Computed values

Compound & Space group & Case & Method & Remark & Result \\
\hline
Fe2Co2PdPtNi2 & Pmmm & 2 + 2 superlattice & PW91 & - & density of states within about 0.4 eV of the Fermi energy 0.793 states/eV per atom; spin polarisation near the Fermi level -46.75 %; maximum atom-resolved spin moment 2.893 μ_B \\
CeCuSn & P63/mmc & - & PBEsol & doubtful: the average over energy may be far from the value at the Fermi level itself, and can even change the other way & density of states within about 0.4 eV of the Fermi energy 1.972 states/eV per atom; spin polarisation near the Fermi level 63.80 % \\
tetragonal NbCr2RuC2 & P4mm, no. 99 & - & PBEsol & - & density of states within about 0.4 eV of the Fermi energy 0.729 states/eV per atom; spin polarisation near the Fermi level -11.55 %; maximum atom-resolved spin moment 0.490 μ_B \\
ZrTiN2 & P-3m1 & 2 + 2 superlattice & LDA & - & density of states within about 0.4 eV of the Fermi energy 0.353 states/eV per atom \\
tetragonal HfScN2 & P4/mmm, no. 123 & superlattice period 1 + 1 & rev-vdW-DF2 & - & density of states within about 0.4 eV of the Fermi energy 0.215 states/eV per atom; isotropic shear modulus μ (Hill approximation) 185.4 GPa; E_VRH 445.7 GPa; Poisson's ratio (Voigt–Reuss–Hill average) 0.202; longitudinal sound velocity v_l (polycrystalline) 7.349 km/s; S-wave velocity of the polycrystalline material 4.492 km/s \\
monoclinic TiPd2NiSi4 & Pm, no. 6 & - & PBEsol & doubtful: the average over energy may be far from the value at the Fermi level itself, and can even change the other way & density of states within about 0.4 eV of the Fermi energy 0.517 states/eV per atom \\
trigonal LiMg & P-3m1, no. 164 & superlattice period 4 + 4 & PBEsol & - & density of states within about 0.4 eV of the Fermi energy 0.422 states/eV per atom \\
hexagonal LuAuGe & P63mc, no. 186 & - & LDA & - & density of states within about 0.4 eV of the Fermi energy 0.159 states/eV per atom \\